Computed values

PW91 run on MoSi4Ti2Zr (space group No. 6), uniaxial strain ε = -2% along [001] (remark: doubtful: the cell may not be fully relaxed) finished: electronic DOS in a window of about ±0.2 eV centered on the Fermi energy = 0.585 states/eV per atom
DFT (r2SCAN) run on Si4Ti2VW (space group No. 47) finished: electronic DOS in a window of about ±0.2 eV centered on the Fermi energy = 0.497 states/eV per atom
DFT-PBE run on AsIn3Sb2 (space group No. 139), biaxially strained by -4.5% in the (001) plane, cell otherwise fixed (remark: doubtful: the k-mesh, or the interpolation on it, may be too coarse) finished: electronic DOS in a window of about ±0.2 eV centered on the Fermi energy = 0.539 states/eV per atom
r2SCAN+rVV10 run on tantalum carbide (space group No. 194) finished: electronic DOS in a window of about ±0.2 eV centered on the Fermi energy = 0.421 states/eV per atom